Simulation summary

* ordered AlP0.8As0.2 (Cm): r²SCAN (remark: doubtful) effective mass of electrons 0.32 m₀
* InAl2N3 (Cm): PBE effective mass of electrons 0.22 m₀
* Al2 Ga1 N3 (P3m1), +1% [0001] uniaxial strain: PBEsol effective mass of electrons 0.24 m₀
* PbZrO3 (Pnma), +2% uniaxial strain along [010]: PBEsol effective mass of electrons 0.41 m₀
* S2 W1 (P63/mmc), biaxially strained by +1.2% in the (0001) plane: GFN1-xTB (tight binding) effective mass of electrons 0.56 m₀
* Bi2 Se1 Te2, 2D form: PBE+D3 effective mass of electrons 0.09 m₀
* S2 Se4 Sn3, 2D form, -0.8% equibiaxial in-plane strain: PBEsol (remark: doubtful) effective mass of electrons 0.32 m₀
* ordered Sn0.5Si0.5O2 (F-43m), under 0.5 GPa pressure: RPBE effective mass of electrons 0.48 m₀